Y5C (yttrium carbide) (space group R-3m, #166) | MACE-MPA-0 (machine-learned potential) | arithmetic mean of the Voigt and Reuss shear moduli: 25.40 GPa | E_Hill: 65.05 GPa | stiffness matrix element C11: 107.1 GPa | stiffness matrix element C12: 36.99 GPa | stiffness matrix element C13: 25.28 GPa | stiffness matrix element C33: 69.03 GPa
TaP (tantalum phosphide) (space group I4_1md, #109), uniaxially strained by -2% along [001] | SCAN+rVV10 | mean atomic volume: 15.3 A^3/atom
CaNiO3 (calcium nickel oxide) (space group P6_3mc, #186) | Hartree-Fock | calculated minimum direct energy gap: 11.53 eV
Pb2ScBiO6 (lead scandium bismuth oxide) (space group R-3, #148), uniaxially strained by +0.75% along [0001] | DFT-r2SCAN (remark: doubtful) | harmonic mean of the directional hole effective masses: 1.564 m₀
B1 N8 Sc1 Y6 (space group P2/m, #10) | SCAN (remark: doubtful: it includes the strain energy of another functional's geometry) | enthalpy of formation: -1.45 eV/atom
Pb4 S3 Se2 Te3 Zn4 (space group Pm, #6), keeping the Pb4Sn4Se2Te3S3 lattice | DFT-PBEsol (remark: doubtful: a control may not isolate what it is meant to, or may not be quite as described) | electron effective mass: 0.46 m₀
intermetallic Au4AgBi (space group C2/m, #12) | DFT-r2SCAN | mean bond length between the Bi site and its 12 nearest neighbours: 3.079 Å
L12 TaRh3 | DFT-PBEsol | DOS near EF (about ±0.2 eV): 0.525 states/eV per atom | average band velocity magnitude at EF: 5.360 10⁵ m/s | arithmetic mean of the Voigt and Reuss shear moduli: 169.9 GPa | E_Hill: 427.6 GPa | stiffness matrix element C11: 459.5 GPa | stiffness matrix element C12: 212.2 GPa
As1 P1 Sr2 Zn1 (space group Cmc2_1, #36) | DFT-HSE06 | calculated minimum direct energy gap: 1.312 eV
VIr3 (space group Pm-3m), at 2 GPa | HISS+SOC | bulk modulus B0: 392 GPa
cubic LaAlO3 (space group Pm-3m, #221) | DFT-r2SCAN | median ħω of optical transitions: 9.509 eV
intermetallic ScCoZn (space group Imma, #74), -1% biaxial strain parallel to (100) | DFT-PBEsol | DOS near EF (about ±0.2 eV): 0.730 states/eV per atom | energy relative to the unstrained structure: 2.038 meV atom⁻¹ | half-trace of the in-plane stress tensor (compression negative): -2.228 GPa
CuO2 (copper oxide) (space group I4_1/amd, #141) | r²SCAN+rVV10 | DOS near EF (about ±0.2 eV): 0.747 states/eV per atom
CoNi3Se4 (space group P-43m), -0.5% biaxial strain in the (110) plane | mBEEF | DOS near EF (about ±0.2 eV): 0.625 states/eV per atom | spin polarization around the Fermi energy: 44.70 % | maximum local spin moment: 1.488 μB
Nb2O5 (niobium oxide) (space group Pnma, #62) | DFT-r2SCAN | calculated band gap Eg: 3.27 eV [experiment: Nb2O5 (phase not stated): band gap 3.4 eV (approximate)]
WMo2CrC4 (tungsten molybdenum chromium carbide) (space group Pmm2, #25), ordered Pmm2 structure with 22% unlike-atom pairs | TM | DOS near EF (about ±0.4 eV): 0.260 states/eV per atom